DFT results

With r2SCAN+rVV10, we obtain for Hf₀.₅Zr₀.₅O₂:Ga (Pca2₁, 6.25% cation-site substitution, 1.56% of O sites vacant for charge balance) (on a (111) polar-phase template at +2% epitaxial strain, in its own energetically favored orientation, one Hf₁₅Zr₁₅Ga₂O₆₃ quasirandom configuration) an effective coordination number of gallium of 5.1, a mean bond distance of Ga to its bonded neighbours of 1.980 angstrom, an effective coordination number of hafnium of 6.5, a mean bond distance of Hf to its bonded neighbours of 2.132 angstrom, an effective coordination number of zirconium of 6.4 and a mean bond distance of Zr to its bonded neighbours of 2.142 angstrom. With r2SCAN+rVV10, we obtain for wurtzite GaN with B on 16.7% of the cation sites (stress-free, one quasi-random Ga40B8N48 cell) an effective coordination number of gallium of 4.0, a mean bond distance of Ga to its bonded neighbours of 1.934 angstrom, an effective coordination number of boron of 3.8, a mean bond distance of B to its bonded neighbours of 1.625 angstrom, an effective coordination number of nitrogen of 3.4 and a mean bond distance of N to its bonded neighbours of 1.828 angstrom.